Computed values

[optB86b-vdW] Co3Ti3GeSi2 in P-62m, hexagonal: mean density of states in a window of roughly ±0.4 eV centred on EF = 0.743 states/eV per atom
[PET-MAD-S 1.6 (machine-learned potential)] IrLaSi3 in I4mm, tetragonal, neutral Ir vacancy (VIr), 25-atom cell, from the pure elements: E_f = 3.75 eV
[MACE-MPA-0 (machine-learned potential)] SnSiSe4 in P21/c: Hill-averaged shear modulus GH = 15.88 GPa, E_VRH = 42.13 GPa, largest normal-mode wavenumber at the simulation cell's Brillouin-zone center = 301.9 cm-1, Poisson's ratio (Voigt–Reuss–Hill average) = 0.326, longitudinal acoustic velocity (polycrystalline average) = 3.439 km s⁻¹, transverse sound velocity vt of the polycrystalline aggregate = 1.746 km s⁻¹
[r2SCAN] Pt2Ga3 in P-3m1, (0001) surface, 21.0 Å film: calculated E_gap = 0.00 eV
[PBEsol] Hf5ZrC6 in C2/m, monoclinic: atomic volume = 12.4 Å³ per atom
[WC] HfTiO4 in C2/m, (100) surface, 15.2 Å film: E_vac − E_CBM = 3.57 eV
[PBE] Si2CGe in R3m, rhombohedral, (11-20) facet, 5.1 Å film: mean NN distance = 2.001 Å, vertical distance between the film's topmost and bottommost nuclei = 4.774 Å, minimum atomic pair distance r_min = 1.806 Å
[r2SCAN+D3(BJ)] AlB2N2P in Cm, monoclinic: lattice parameter a = 10.89 Å, b = 2.898 Å, lattice constant c = 4.901 Å